DFT results

When one Ne atom on free-standing monolayer 1T-HfS2 with one S vacancy in the upper face (at the top of the permeation barrier) is calculated with r2SCAN+rVV10, the height above the sheet's mid-plane is -1.09 Å, the lateral distance from the defect center is 0.00 Å, the net atomic charge of Ne from Bader analysis is -0.11 e, the d_min(guest Ne–sheet S) is 2.42 Å, the d_min(guest Ne–sheet Hf) is 2.58 Å and the pore widening, taken as the average in-plane shift of the nearest atoms away from the guest is 0.02 Å.
We ran one-shot HSE06 on r2SCAN+rVV10 orbitals and geometries on a freestanding HfO2 membrane with (211) faces and 5 cation layers, derived from the antipolar orthorhombic Pbca polymorph (Miller indices based on a 10.0 × 5.2 × 5.0 Å unit cell, relaxed in-plane lattice constants, areas taken before relaxation, unpassivated) (remark: this method missed its lab check; the k-mesh can miss a band edge) and found that its ionisation energy from the bulk band edge (mean of both faces) is 8.36 eV.